Compound  Space group  Case  Functional  Remark  Defect formation enthalpy ΔH_f [eV]
CaLa2Te3  P-3m1, no. 164  neutral La_Ca, 24-atom cell, from the pure elements  r²SCAN  -  0.2
Co3FeNi3  P6_3/m, no. 176  neutral V_Co, 28-atom cell, from the pure elements  r²SCAN  -  2.0
GaIrZn  P-62m, no. 189  neutral V_Ga, 27-atom cell, from the pure elements  r²SCAN  doubtful  1.8
CuNi4P3Y2  P-4m2, no. 115  neutral V_P (5-fold site), 40-atom cell, from the pure elements  PET-OMat-S (machine-learned potential)  -  2.5
CuNi4Ti  F-43m, no. 216  neutral Cu_Ni, 24-atom cell, from the pure elements  WC  doubtful: it includes the strain energy of another functional's geometry  0.4
MgPt9Al2  P4/mmm  neutral Al vacancy, 48-atom cell, from the pure elements  PET-OMat-S (machine-learned potential)  -  3.4
Au15Pt  P-6m2, no. 187  neutral N_i, 32-atom cell, Au-rich  r²SCAN  -  3.7
Hf3N2Sn  P6_3/mmc, no. 194  neutral V_Hf (6-fold site), 36-atom cell, from the pure elements  r²SCAN  -  2.7
B6CaCr2  Immm, no. 71  neutral Ca_Cr, 27-atom cell, from the pure elements  SevenNet-0 (machine-learned potential)  -  3.7
Pd7Ta  C2/m, no. 12  neutral V_Pd (next to 10 Pd and 2 Ta), 32-atom cell, Pd-rich  MACE-MPA-0 (machine-learned potential)  -  1.8
Ni6TiZn  P4/mmm, no. 123  neutral V_Ti, 32-atom cell, from the pure elements  PET-OMat-S (machine-learned potential)  -  4.0
C4Nb3Ta2  C2/m, no. 12  neutral Nb_Ta, 27-atom cell, from the pure elements  GAM  doubtful: it includes the strain energy of another functional's geometry  0.0
AuCu2Sn3  P6_3/mmc, no. 194  neutral V_Au, 36-atom cell, from the pure elements  PBEsol  -  1.1
AuCu4Zr  F-43m, no. 216  neutral V_Au, 24-atom cell, from the pure elements  vdW-DF2  -  1.8
CuGaMnS3  P1, no. 1  neutral Cu_Ga, 36-atom cell, from the pure elements  PET-OMat-S+D3(BJ) (machine-learned potential)  -  1.1
Ga5AlN3P3  Cm  neutral Ga vacancy (next to 3 N and 1 P), 36-atom cell, from the pure elements  AM05  doubtful: it includes the strain energy of another functional's geometry  4.1
pyrite-type palladium pernitride  Pa-3, no. 205  neutral H_i, 48-atom cell, Pd-rich  r2SCAN+D3(BJ)-ATM  doubtful: it includes the strain energy of another functional's geometry  1.0
Rh3TiZr2  Immm, no. 71  neutral Rh_i, 36-atom cell, from the pure elements  r2SCAN+rVV10  doubtful: it includes the strain energy of another functional's geometry  2.7
Pt5Si2Y2  P4/mmm, no. 123  neutral V_Pt (next to 2 Si), 36-atom cell, from the pure elements  r2SCAN+SOC  doubtful: it includes the strain energy of another functional's geometry  1.7
PdPt2Si4  R-3m, no. 166  neutral Si_i, 28-atom cell, from the pure elements  r²SCAN  -  1.1
BaMn2O14Si4Sr2  C2, no. 5  neutral V_Mn (4-fold site), 46-atom cell, from the pure elements  r2SCAN+rVV10  -  7.5
CdCsLaTe3  Cmcm, no. 63  neutral V_Cd, 36-atom cell, from the pure elements  r²SCAN  -  2.5
NTi3Zn  P6_3/mmc, no. 194  neutral N_Zn, 30-atom cell, from the pure elements  HSE06  doubtful: it includes the strain energy of another functional's geometry  0.8
BaLaTe2  R3m, no. 160  neutral La_Ba, 28-atom cell, from the pure elements  PBEsol  -  0.5